Simulation summary

Task: estimate the r2SCAN meta-GGA result for an O atom (bonded to 1 In, 1 Ga and 1 Zn; 3.54 Å from the defect) at an O vacancy holding one H (charge -1; as H on metal; the missing O was bonded to 2 Ga and 1 Zn; nearest metals Ga at 2.0 Å, Ga at 2.2 Å, In at 2.6 Å, Zn at 2.6 Å and Ga at 3.3 Å) in underdense amorphous InGaZnO4 of density 5.24 g/cm³ (remark: not checked against measurements; a learned potential made the glass; it may ionize in a larger cell; metals trap two of the electrons, and in HSE06 such forms are almost never as stable as charge +1; without the cell's charged background, about 0.2 eV higher per unit of positive charge; with the core hole its sign may differ).
Answer: initial-state O 1s binding-energy shift (relative to its element's mean in the defect-free film) 0.28 eV and initial-state O 1s binding-energy shift (relative to the same atom without the defect) -0.29 eV